Computed values

## wurtzite boron arsenide (P63mc), -1.5% uniaxial deformation along [0001]
CAM-B3LYP results
computed bandgap: 4.62 eV
lab value: unstrained BAs (zincblende, F-43m): band gap 1.82 eV

## 2H-tungsten disulfide (P63/mmc), +2.25% axial strain along [11-20] at fixed cross-section
LDA results
computed bandgap: 0.82 eV
lab value: unstrained WS2 (2H, P63/mmc): band gap 1.35 eV (bulk)

## anatase hafnium oxide, P = 12 GPa
r2SCAN0 results
computed bandgap: 7.35 eV
lab value: HfO2 (phase not stated) at ambient pressure: band gap 5.8 eV (approximate)

## rhombohedral TiMoS4 (titanium molybdenum sulfide) (R3m)
rev-vdW-DF2 results
computed bandgap: 0.00 eV